First-principles data

Compound, Functional, Remark, Valence offset (film less substrate) [eV], Conduction offset (film less substrate) [eV]
R-3m CuAlO₂(01-12)/Pmc2₁ InGaN₂(100) [wurtzite (11-20)], r2SCAN+rVV10 with HSE06 band edges, -, 0.59, 2.49
P2₁/c La₂SiO₅(100)/P4₂/nmc ZrO₂(001), r2SCAN+rVV10 with HSE06 band edges, -, 0.99, 1.54
Cm ScAl₃N₄(010) [wurtzite (11-20)]/Pm-3m KMgH₃(110), r2SCAN+rVV10 with HSE06 band edges, -, -0.57, 0.86
R-3m LaCuO₂(01-12)/P-3m1 BaMg₂P₂(0001), r2SCAN+rVV10 with HSE06 band edges, -, -1.76, 0.30
P2₁/m PbTi₃O₇(001)/F-43m BAs(111)B, r2SCAN+rVV10 with HSE06 band edges, -, -2.88, -1.35
Pca21 CoAsS(010) on P-31m PbSb2O6(10-12), r2SCAN+rVV10 with HSE06 band edges, -, 0.92, -0.51
Pnma LaFeO3(100) on Pm-3m SrTiO3(110), r2SCAN+rVV10 with HSE06 band edges, -, 0.65, 0.97
P-3m1 CaMg₂N₂(0001)/R-3m KTbS₂(0001), r2SCAN+rVV10 with HSE06 band edges, 4f levels left out, -0.52, -0.36
P-4m2 InGaSb₂(100) [zincblende (110)]/I-42d CuInTe₂(110), r2SCAN+rVV10 with HSE06 band edges, not checked against measurements, 0.46, -0.26
Fm-3m Ar(100)/Pnna GeAsSe(001), r2SCAN+rVV10 with HSE06 band edges, -, -4.95, 3.19
I-42d CaGeN₂(001)/P-43m Cu₃VS₄(100), r2SCAN+rVV10 with HSE06 band edges, -, 0.06, 2.06
P-4m2 Ga₂AsP(100) [zincblende (110)]/Pnma P₂O₅(100), r2SCAN+rVV10 with HSE06 band edges, -, 5.81, -0.04